First-principles data

r2SCAN+D3(BJ) predicts that Sn5S3Se7 (P3m1) has an electron effective mass of 0.39 m0.
rev-vdW-DF2 gives Hf$_2$Se$_3$Te (P3m1, #156) (P3m1 ordering, 25% unlike pairs) a calculated bandgap energy of 0.00 eV.
PBEsol0 gives Hf2ZrTiO8 (P-42m) a calculated bandgap energy of 5.86 eV.
GFN1-xTB (tight binding) gives B3N2P (Cm) (-1.2% uniaxial strain along [010]) an energy difference ΔE with respect to the unstrained lattice of 2.008 meV atom⁻¹ and a tension-positive uniaxial stress of -6.946 GPa.
PET-OMat-S (machine-learned potential) gives Ru$_2$IrNi (P3m1, #156) a volume of 13.4 Å^3/atom.
PBE predicts that TiNbRu$_2$ (P4/mmm, #123) has a volume of 15.2 Å^3/atom.
LDA predicts that hafnium titanate (P-4m2, #115) has a calculated minimum direct band gap of 2.437 eV.
PBE gives cobalt monoaluminide (R-3m, #166) ((0001) in-plane biaxial strain of +0.5%) (remark: doubtful) a mean density of states in a window of roughly ±0.2 eV centred on E$_F$ of 0.863 states/eV per atom.
PBEsol gives Cs$_2$TeBrF$_6$ (Fm-3m, #225) a volume of 24.5 Å^3/atom.
PET-OMat-S (machine-learned potential) gives Hf$_4$PtSi$_3$ (Pm, #6) ((001) in-plane biaxial strain of +1.5%) a volume of 18.2 Å^3/atom.
PBE gives ScTaSbP (P-6m2, #187) (ε_[1-100] = +2.4%, uniaxial) a mean density of states in a window of roughly ±0.2 eV centred on E$_F$ of 0.396 states/eV per atom.
GFN1-xTB (tight binding) gives In$_2$Ga$_2$AlN$_5$ (C222$_1$, #20) (ε_[010] = -0.5%, uniaxial) a volume of 14.3 Å^3/atom.
MS2 gives CuBiCl$_4$ (R-3m, #166) a volume of 23.8 Å^3/atom.
GFN1-xTB (tight binding) gives CuAu-ordered Ga$_2$PAs a lowest ω$_{opt}$(Γ) (< 0 if imaginary) of 75.30 cm-1.
GLLB-SC predicts that rhombohedral barium titanium oxide (R3m, #160) (ε_[0001] = +0.8%, uniaxial) has an electron effective mass of 1.25 m0. When BaTiO3 (P4mm) is measured, the electron mass is 6.5 m_e (n-type).
vdW-DF2 gives an atomically thin sheet of SnSSe (uniaxial ΔL/L$_0$ = +0.75% along the in-plane direction orthogonal to a shortest lattice vector) (remark: doubtful) an electron affinity of 6.17 eV.
HSE03 gives an atomically thin sheet of PbMnCl$_2$I$_2$ (strained +1.2% along both in-plane axes) a net magnetic moment μ of 0.83 Bohr magnetons per atom.
PBEsol gives CdHgSSe (R3m, #160) a lowest ω$_{opt}$(Γ) (< 0 if imaginary) of 27.19 cm-1.
PBE+D3 gives In2GaSb3 (Imm2) a volume of 33.7 Å^3/atom.
r2SCAN predicts that Sr$_2$CaHf$_2$O$_7$ (I4mm, #107) has an orientationally averaged effective hole mass (harmonic average) of 1.397 m0.
PET-OMAD-S+D3(BJ) (machine-learned potential) gives Hf$_3$GeO$_8$ (Pmm2, #25) (at 12 GPa) a volume of 10.0 Å^3/atom.
PBE+D3(BJ) predicts that CuAu-ordered GaAlN$_2$ ((110) in-plane biaxial strain of +3%) has a volume of 11.5 Å^3/atom.
revPBE predicts that Zn2SeTe (P3m1) has an orientationally averaged effective hole mass (harmonic average) of 0.211 m0.
PBEsol predicts that YPtSn (F-43m) has a single-crystal elastic constant C44 of 29.14 GPa, an isotropic Poisson ratio (VRH) of 0.348, a longitudinal sound speed in the polycrystalline material of 4.000 km/s, a polycrystalline shear wave velocity of 1.931 km/s and a θ$_D$ from the mean sound velocity of 225.3 K.
PBEsol gives WV3O8 (Pmmm) a net magnetic moment μ of 0.33 Bohr magnetons per atom.
HSE06@PBE predicts that Sn3S5Se (P3m1) (-2.25% biaxial strain in the (0001) plane) has a calculated minimum direct band gap of 1.928 eV.
PET-OMAD-S+D3(BJ) (machine-learned potential) predicts that GaAlSb2 (P-4m2) has a single-crystal elastic constant C44 of 37.30 GPa.
HSE06@PBE gives CsRbPtCl6 (F-43m) a calculated minimum direct band gap of 3.340 eV.
SevenNet-0 (machine-learned potential) gives Cu$_2$GaAlO$_4$ (P2/m, #10) a formation energy of -1.73 eV per atom.
PBE gives TaMoN2 (R-3m) a lattice parameter a of 3.148 Å, a c of 14.71 Å, a calculated density of 12.03 g/cm³ and a nearest-neighbor distance averaged over all atoms of 2.183 Å.
GFN1-xTB (tight binding) gives hcp elemental silver (P6$_3$/mmc, #194) (remark: without LO-TO splitting) a highest Γ-point phonon frequency of 163 cm-1.
PBEsol gives VTa2NbC4 (Pmm2) an incompressibility of 327 GPa.